Fe4STe3 in P4mm, +1.5% biaxial strain in the (001) plane | PBEsol+DMFT | largest lasting moment of a d shell in the paramagnet: 1.791 μB | largest instantaneous moment of a d shell: 2.341 μB | mass enhancement of the quasiparticles: 3.668
monoclinic GaB5N3Sb3 in Cm | r2SCAN | formation energy: 0.0 eV per atom